First-principles data

compound; case; method; remark; n_s(defect) − n_s(no defect) within the same atom's sphere
InGaZnO4 (amorphous, low density, 5.53 g/cm³); "In atom (with a share of the trapped electrons; neighbours O at 2.17, 2.20, 2.25, 2.31 and 2.39 Å; nearest metal In at 3.14 Å; 1.89 Å from the defect) at an O vacancy (charge 0; the missing O was bonded to 2 In and 1 Zn; nearest metals In at 1.6 Å, In at 1.9 Å, Zn at 3.4 Å, Zn at 3.4 Å and Zn at 3.5 Å)"; DFT (r2SCAN); a learned potential made the glass; 0.05
amorphous oxide with a metal composition of In:Ga:Zn = 2:1:2; "Zn atom (with a share of the trapped electrons; neighbours O at 1.92, 1.97 and 2.08 Å; nearest metal Zn at 2.41 Å; 2.92 Å from the defect) at an O vacancy holding one H (charge -1; as H on metal; the missing O was bonded to 2 In and 2 Zn; nearest metals In at 2.2 Å, In at 2.2 Å, Zn at 2.5 Å, Zn at 2.9 Å and Zn at 3.0 Å)"; DFT (r2SCAN); "a learned potential made the glass; it may ionize in a larger cell; metals trap two of the electrons, and in HSE06 such forms are almost never as stable as charge +1; includes a lasting rearrangement of the glass"; 0.07
amorphous Ga-Zn oxide (Ga:Zn = 1:1); "Zn atom (with a share of the trapped electrons; neighbours O at 1.99, 2.02 and 2.02 Å; nearest metal Ga at 2.62 Å; 1.97 Å from the defect) at an O vacancy holding one H (charge -1; as H on metal; the missing O was bonded to 1 Ga and 3 Zn; nearest metals Ga at 1.5 Å, Zn at 1.7 Å, Zn at 1.8 Å, Zn at 2.0 Å and Ga at 3.3 Å)"; DFT (r2SCAN); "a learned potential made the glass; metals trap two of the electrons, and in HSE06 such forms are almost never as stable as charge +1"; 0.06
amorphous oxide with a metal composition of In:Ga:Zn = 1:3:2; "Ga atom (with a share of the trapped electrons; neighbours O at 1.87, 1.89 and 1.94 Å; nearest metal Ga at 2.48 Å; 1.52 Å from the defect) at an O vacancy holding one H (charge -1; as H on metal; the missing O was bonded to 1 In and 2 Ga; nearest metals Ga at 1.5 Å, Ga at 1.7 Å, In at 2.7 Å, Zn at 3.1 Å and In at 3.5 Å)"; DFT (r2SCAN); "a learned potential made the glass; metals trap two of the electrons, and in HSE06 such forms are almost never as stable as charge +1"; 0.09
indium zinc oxide (amorphous, 1 In per 5 Zn); "Zn atom (with a share of the trapped electrons; neighbours O at 1.95 and 2.00 Å; nearest metal Zn at 2.42 Å; 1.94 Å from the defect) at an O vacancy holding one H (charge -1; as H on metal; the missing O was bonded to 4 Zn; nearest metals Zn at 1.8 Å, Zn at 1.9 Å, Zn at 2.2 Å, Zn at 2.8 Å and Zn at 3.4 Å)"; DFT (r2SCAN); "a learned potential made the glass; it may ionize in a larger cell; metals trap two of the electrons, and in HSE06 such forms are almost never as stable as charge +1"; 0.12
amorphous oxide with a metal composition of In:Ga:Zn = 2:3:1; "Ga atom (with a share of the trapped electrons; neighbours O at 1.85, 1.91 and 1.95 Å; nearest metal In at 2.75 Å; 1.55 Å from the defect) at an O vacancy (charge 0; the missing O was bonded to 2 In, 1 Ga and 1 Zn; nearest metals Ga at 1.6 Å, In at 1.7 Å, Zn at 2.1 Å, In at 2.5 Å and In at 3.5 Å)"; DFT (r2SCAN); a learned potential made the glass; 0.09